1. Ga2SeS2 [I41md], (101) surface: r2SCAN+rVV10 (remark: may be polar) surface energy per unit area 0.70 J m⁻²
2. (001) triclinic V3BiSr2O11 surface [P-1]: r2SCAN+U ionization potential 6.35 eV